First-principles data

formula  space group  theory  hull distance [meV per atom]  calculated density [g/cm3]  formation energy per atom including spin-orbit coupling [eV/atom]
Sr₂TaVO₆  I4/m  r2SCAN+U  0.0  6.71  -3.247